Calculated properties

amorphous InGaZnO4 of low density (5.53 g/cm³), Zn atom (bonded to 4 O at 1.87 to 2.15 Å), defect-free, quenched sample 7 by r²SCAN (remark: such values missed their lab check; a learned potential made the glass) => electric quadrupole interaction constant C_Q(⁶⁷Zn) -31.5 MHz, quadrupole asymmetry parameter η 0.34